Calculated properties

formula	space group	theory	result
Li₂PdRh₂O₆	C2/m, #12	DFT (r2SCAN)	electron density of states mass 3.2 m_e; effective density of conduction states at 300 K 1.5e+20 per cm³; distance to the next conduction band 0.45 eV; hole mass 7.4 m_e; hole density of states mass 14 m_e; effective density of valence states at 300 K 1.4e+21 per cm³
Ac₂MgCrO₆	P2₁/c, #14	r2SCAN+U	electron density of states mass 6.2 m_e; effective density of conduction states at 300 K 3.9e+20 per cm³; distance to the next conduction band of its spin 0.00 eV; distance to the conduction bottom of the other spin 1.47 eV; hole mass 4.3 m_e; hole density of states mass 7.0 m_e